Relaxed structures from a DFT study of these cases:
- an O vacancy with added F near the interface of Al2O3 on As-terminated In0.5Ga0.5As(001)
- an O vacancy near the interface of Al2O3 on As-terminated In0.5Ga0.5As(001)

They can include metastable forms and reference structures, such as a clean host or a free molecule. Learned potentials proposed many of the starting structures, and made any amorphous part.

A periodic cell (Al58As56FGa24H4In24O80, charge +1), relaxed in HSE06:
247
Lattice="11.849 0 0 0 11.7451 0 -0.5169 -0.4714 31.2563" pbc="T T T"
As 0.886 0.693 0.223
As 7.949 2.066 0.242
As 4.22 4.709 0.225
As 10.639 4.775 0.306
As 0.646 6.468 0.314
As 8.086 7.762 0.28
H 5.335 5.712 0.47
As 3.398 9.267 0.607
As 9.604 9.682 0.65
In 11.786 2.741 1.554
In 5.717 8.714 1.596
Ga 2.608 11.405 1.604
In 5.684 2.918 1.718
Ga 8.518 -0.012 1.757
Ga 2.591 5.713 1.81
Ga 9.014 5.877 1.807
In 11.716 8.516 1.818
As 4.08 1.254 3
As 10.084 1.369 3.106
As 7.387 4.381 3.096
As 4.149 7.152 3.172
As 7.232 10.156 3.195
As 1.405 4.122 3.25
As 1.355 10.07 3.287
As 10.133 7.242 3.461
Ga 2.824 2.708 4.646
Ga 8.688 2.812 4.581
In 5.64 11.643 4.644
In 5.709 5.692 4.671
Ga 2.791 8.611 4.675
Ga 8.649 8.713 4.738
In 11.579 11.587 4.657
In 11.71 5.624 4.759
As 1.403 1.276 6.108
As 7.308 1.344 6.073
As 4.159 4.18 6.141
As 7.272 7.206 6.143
As 4.115 10.129 6.138
As 10.024 4.214 6.155
As 1.432 7.161 6.164
As 10.028 10.151 6.184
Ga 8.659 -0.11 7.592
In 5.752 2.758 7.638
In 11.67 2.758 7.594
Ga 2.786 5.68 7.593
Ga 8.666 5.737 7.594
In 11.655 8.641 7.613
In 5.712 8.683 7.637
Ga 2.751 11.576 7.617
As 4.138 1.292 9.095
As 10.054 1.314 9.061
As 1.397 4.252 9.066
As 7.313 4.28 9.089
As 4.125 7.162 9.061
As 10.035 7.191 9.083
As 1.393 10.116 9.094
As 7.319 10.167 9.083
In 11.645 -0.143 10.546
Ga 2.773 2.795 10.53
Ga 8.713 2.809 10.511
In 11.621 5.697 10.541
Ga 2.76 8.61 10.536
In 5.745 -0.144 10.6
In 5.694 5.727 10.573
Ga 8.684 8.699 10.554
As 1.373 1.375 11.99
As 7.353 1.4 12.016
As 10.07 4.202 12.044
As 1.354 7.164 12.008
As 7.287 7.223 12.007
As 4.171 10.045 11.994
As 10.073 10.155 12.045
As 4.12 4.237 12.061
Ga 2.786 -0.156 13.306
Ga 8.651 5.712 13.394
Ga 8.753 -0.023 13.472
Ga 2.67 5.674 13.488
In -0.189 8.656 13.512
In -0.169 2.792 13.594
In 5.788 2.838 13.554
In 5.739 8.637 13.596
As 4.131 1.255 14.802
As 1.423 10.254 14.833
As 9.967 7.138 14.871
As 7.398 10.273 14.888
As 4.002 7.121 14.956
As 10.13 1.339 15.138
As 1.376 4.252 15.146
As 7.311 4.423 15.057
Ga 8.781 8.787 16.298
Ga 2.842 8.868 16.296
In 5.623 -0.196 16.364
Ga 2.765 2.532 16.417
Ga 8.704 2.93 16.447
In 11.523 5.798 16.483
In -0.092 -0.221 16.615
In 5.522 5.723 16.58
As 0.726 7.995 17.504
As 6.571 7.99 17.501
H 8.432 0.333 17.735
As 2.114 0.595 17.805
As 7.326 1.373 17.755
As 4.564 3.504 17.778
As 10.627 9.482 17.914
As 4.683 9.62 17.882
As 10.011 4.526 18.269
H 1.04 7.687 18.955
Al 3.009 3.995 19.44
O 9.619 -0.186 19.758
O 1.42 4.713 19.791
O 6.906 5.917 19.815
Al -0.161 3.813 19.927
Al 6.94 7.876 19.881
O 0.006 2.027 20.018
Al 8.657 5.738 19.967
Al 1.573 1.105 20.092
Al 7.486 1.781 20.169
O 6.958 9.649 20.181
O 4.519 0.403 20.322
O 8.78 7.516 20.4
Al 10.411 1.105 20.514
O 9.146 2.385 20.545
Al 8.339 10.715 20.503
O 3.842 5.194 20.57
Al 5.628 10.861 20.57
Al 4.523 2.025 20.72
O 2.748 2.555 20.699
O 6.129 2.84 20.705
O 7.127 0.206 20.924
Al 5.507 5.764 20.857
Al 2.162 5.862 21.062
O 5.487 7.532 21.068
O 1.146 -0.055 21.311
O 2.659 7.575 21.341
O 8.759 5 21.61
Al 9.838 8.295 21.64
O 11.185 3.922 21.682
O 0.415 6.42 21.656
O -0.305 8.953 21.796
Al 4.187 8.352 21.947
O 9.137 9.921 21.876
Al 9.343 3.371 22.035
O 4.745 10.069 21.99
Al 1.111 7.947 22.229
O 10.513 0.787 22.297
O 6.258 5.164 22.404
Al 0.618 10.474 22.371
O 4.441 2.687 22.494
Al 6.196 3.361 22.453
O 2.04 4.82 22.538
O 7.809 2.597 22.668
Al 2.735 3.224 22.672
Al 0.251 5.04 22.74
Al 7.934 5.947 22.905
O 9.325 7.196 22.977
O 1.892 9.434 23.012
Al 9.731 10.904 23.217
Al 11.432 1.921 23.319
O 1.258 2.505 23.307
Al 4.81 11.014 23.551
O 5.906 0.768 23.731
O 10.091 3.031 23.704
O 4.105 7.765 23.666
O 11.4 10.763 23.831
F 1.363 7.299 23.893
O 8.465 0.053 24.02
Al 7.478 1.516 24.021
O 3.545 0.531 24.106
O 7.111 7.131 24.183
O 6.117 3.175 24.309
Al 4.652 1.955 24.411
O 8.308 4.917 24.396
O 6.12 10.029 24.367
O -0.347 5.132 24.48
Al 2.626 8.637 24.478
O 9.058 9.48 24.512
O 3.231 3.309 24.621
Al 8.841 7.758 24.594
Al 5.417 7.232 24.725
O 3.764 9.994 24.842
Al 9.906 4.293 24.929
Al 7.705 10.467 24.937
O 0.026 1.448 24.985
Al 6.676 4.646 25.092
Al 1.592 2.394 25.183
O 5.132 5.531 25.22
Al -0.116 -0.223 25.391
Al 3.033 -0.273 25.666
O 7.917 1.696 25.812
Al 3.666 4.629 25.788
Al 0.739 5.358 25.914
O 2.433 5.845 25.872
O 1.358 10.78 25.93
O 9.597 7.063 25.96
Al 5.322 9.858 25.989
O 2.043 8.402 26.134
O 4.982 1.914 26.227
O 2.484 1.323 26.274
O 5.285 8.094 26.281
O 0.989 3.64 26.364
O 10.379 0.124 26.514
O 9.847 3.495 26.495
Al 9.522 1.719 26.645
O 7.12 10.22 26.579
O 6.79 4.108 26.738
Al 6.566 2.336 26.766
O 4.404 11.094 26.888
O 0.436 6.434 27.309
Al 2.213 7.073 27.335
O 11.101 9.285 27.309
Al 1.096 9.565 27.293
O 3.613 3.82 27.387
Al 10.091 7.827 27.433
Al 3.571 2.012 27.511
Al 5.186 7.591 28.018
Al 10.677 10.906 28.023
Al 1.112 3.486 28.189
O 3.802 6.489 28.158
Al 7.724 10.009 28.231
Al 6.73 4.851 28.332
O 8.508 8.422 28.257
O 9.404 1.923 28.418
O 6.932 2.017 28.421
O 6.586 6.598 28.41
O 0.532 11.099 28.378
Al 9.672 3.704 28.456
O 1.892 8.498 28.523
O 1.925 2.002 28.644
O 11.354 4.096 28.655
O 9.067 11.1 28.701
Al 4.787 11.22 28.651
O 8.406 4.894 28.806
O 10.239 6.742 28.835
O 4.745 9.124 28.764
O 4.516 1.327 28.877
O 1.806 4.958 28.892
Al 3.618 4.828 28.959
Al -0.008 5.818 29.049
O 6.579 11.133 28.998
Al 8.01 0.794 29.233
O 5.429 4.087 29.204
Al 8.4 6.799 29.203
O 3.063 11.026 29.257
Al 1.614 0.377 29.417
Al 3.114 9.26 29.58
Al 5.704 2.353 29.714
H 9.481 9.44 30.471
